{"formula": "Ti2MnSi2", "sg": "P4/mbm", "case": "double counting: fixed, kelvin: 600", "xc": "PBEsol+DMFT at 600 K with a fixed double counting, paramagnetic", "gap in the paramagnetic DMFT spectral function [eV]": 0.0, "largest long-time local moment (z component, paramagnetic DMFT) [Bohr magnetons]": 2.0, "largest instantaneous local magnetic moment along one axis from DMFT [Bohr magnetons]": 2.66}
{"formula": "Cs₂Rh₃Nb₃Te₁₂", "sg": "P1", "xc": "r²SCAN+rVV10", "density [g cm⁻³]": 5.71, "energy relative to competing phases [meV/atom]": 31, "cohesive energy [eV per atom]": 4.10}
{"formula": "Eu₂TiO₅", "sg": "P2₁/m", "xc": "GGA-PBEsol", "f → unoccupied band transition energy within Hubbard-I [eV]": 8.0}
{"formula": "ErPdSb", "sg": "P6₃mc", "xc": "r²SCAN+rVV10", "average volume per atom [Å³ per atom]": 21.8}
{"formula": "Mg₂(BH₄)F₃", "sg": "R3̄", "case": "orbitals: B F H Mg", "xc": "r²SCAN+rVV10", "calculated offset of the lowest direct gap above the band gap Eg in a free-standing single layer [eV]": 0.00, "isolated-layer ionization energy IE (work function if metallic) [eV]": 9.59, "work function difference ΔΦ between the two faces of a free-standing layer [eV]": 0.00, "calculated ΔEg (free-standing 1L − bulk) [eV]": 0.38, "2D magnetization M2D of a freestanding layer [μB per nm²]": 0}
{"formula": "Cs₅MnOS₃", "sg": "P1̄", "xc": "GGA-PBE", "density [g cm⁻³]": 3.68, "cohesive energy [eV per atom]": 3.06}
{"formula": "Gd₃Mg₅Tl₄", "sg": "P2/m", "xc": "DFT-LDA", "magnetic moment [μ_B/atom]": 0.00}
{"formula": "BeZrN2", "sg": "I-42d", "xc": "HSE", "calculated band gap [eV]": 2.96}